Ru2Al3 (space group I4/mmm), stoichiometric crystal
functional: PBEsol + transition-state theory with r2SCAN vibrations
remark: the same calculation in r2SCAN missed its lab check on diffusion in compounds; uses lower magnetic states in which it wasn't relaxed; a lower path may exist
Arrhenius activation energy of the basal-plane mass-transport diffusion coefficient of Ru (not the tracer coefficient) at 300 °C: 4.50 eV
common logarithm of the basal-plane net-transport diffusivity (not the tracer value) of ruthenium in cm²/s at 100 °C: -61.5
common logarithm of the basal-plane net-transport diffusivity (not the tracer value) of ruthenium in cm²/s at 300 °C: -40.3
common logarithm of the basal-plane net-transport diffusivity (not the tracer value) of ruthenium in cm²/s at 400 °C: -34.5

Ru2Si (space group #62), off-stoichiometric, +0.2 at.% Ru
functional: RPBE + transition-state theory with r2SCAN vibrations
remark: the same calculation in r2SCAN missed its lab check on diffusion in compounds; a lower path may exist
activation energy for net-transport (not tracer) diffusion of Ru along the b axis at 300 °C: 3.12 eV
base-10 logarithm of the net-transport diffusion coefficient of ruthenium along [010], as distinct from its tracer value, in cm²/s at 100 °C: -41.8
base-10 logarithm of the net-transport diffusion coefficient of ruthenium along [010], as distinct from its tracer value, in cm²/s at 300 °C: -27.2
base-10 logarithm of the net-transport diffusion coefficient of ruthenium along [010], as distinct from its tracer value, in cm²/s at 400 °C: -23.1